Simulation summary

trigonal Mo2N3 in P-3m1, no. 164 by r2SCAN+rVV10 => density 8.08 g/cm³, signed distance to the hull of all other phases (positive above) 149 meV/atom, cohesive energy (E_coh) 5.70 eV per atom, total density of states (TDOS) at EF 0.29 per eV per atom
hexagonal TlLaO4C(11-21) slab in P-6m2, no. 187 by PBEsol => surface energy γ 0.45 J/m^2
triclinic W11Cu21Se4S40(001) slab in P1, no. 1 by r²SCAN => surface energy γ 0.47 J/m^2
monoclinic Zn2Li3SbO6 in C2/m, no. 12 by r2SCAN+rVV10 => total magnetic moment per atom 0.00 μB/atom
hexagonal TaLa3SeS6(10-10) slab in P6_3, no. 173 by r²SCAN => valence band maximum below the vacuum level 5.74 eV
cubic Na24Cs5 in I-43m, no. 217 by r²SCAN => ΔHf 0.04 eV per atom
monoclinic WSc2O6 in P2/c, no. 13, point defect F_i by the study of a defect (r2SCAN, against HSE06's band edges) => E_form (mid-gap Fermi level, growth conditions favoring the defect) 2.54 eV, fluorine interstitial defect formation energy relative to the pure element, with the Fermi level at midgap -0.51 eV
triclinic Zr15Hf4ScLiO39(010) slab in P1, no. 1 by r²SCAN (remark: may be polar) => surface energy γ 1.33 J/m^2
tetragonal PbNi(101) slab in P4/nmm, no. 129, spin-unpolarized by r²SCAN => vacuum work function 3.93 eV
trigonal Hf9N4S8(01-11) slab in P-3m1, no. 164 by r²SCAN => surface energy γ 0.84 J/m^2
cubic ZnPb2TeO6 in Fm-3m, no. 225 by HSE06 => total magnetic moment per atom 0.00 μB/atom
tetragonal Al2GaTa(110) slab in I4/mmm, no. 139 by r²SCAN => vacuum work function 3.96 eV
monoclinic Mo11Ta2As4 in C2/m, no. 12 by r²SCAN => ΔHf -0.12 eV per atom
monoclinic Ti4Li7O12 in P2/m, no. 10 by r2SCAN+U => G 57 GPa, Young's modulus E 144 GPa
PuGa3 in P63/mmc by r²SCAN => total magnetic moment per atom 0.00 μB/atom
GaCsSe2-mC64 in C2/c, no. 15 by r2SCAN+rVV10 => density 4.75 g/cm³, signed distance to the hull of all other phases (positive above) -63 meV/atom, cohesive energy (E_coh) 3.49 eV per atom